Simulation summary

| crystal | symmetry | theory | remark | formation energy [eV/atom] |
|---|---|---|---|---|
| monoclinic Mo2W2S7Se | #8 | PBE+D3(BJ) | - | -0.95 |
| ZrSi5N8 | R-3m | DFT-LDA | doubtful: it includes the strain energy of another functional's geometry | -1.23 |
| rhombohedral GaInN2 | #166 | rev-vdW-DF2 | - | 0.07 |
| rhombohedral NiPt2Co | #166 | GGA-PBEsol | doubtful | -0.04 |